Calculated properties

LaBiAl<sub>2</sub>O<sub>6</sub> (I-42m), at 1.5 GPa by SevenNet-l3i5+D3(BJ) (machine-learned potential) => mean atomic volume 10.7 Å³/atom
ordered Cd<sub>0.5</sub>Zn<sub>0.5</sub>C<sub>2</sub>N<sub>2</sub>S<sub>2</sub> (I-4), +2.4% biaxial strain in the (001) plane, other dimensions held by DFT-PBEsol => elastic strain energy 1.158 meV atom⁻¹, ⟨σ<sub>∥</sub>⟩ (tension positive) 0.496 GPa